formula & system & functional & remark & 2D stress along the metal-oxygen chain axis (positive if tensile) [N/m] & 2D stress along the halogen-bridged axis (positive if tensile) [N/m] \\
\hline
an NbOI2-type monolayer of NbOBr2 & at +2% biaxial strain, relaxed from a polar start & DFT (PBEsol) & not checked against measurements & 1.90 & 1.38 \\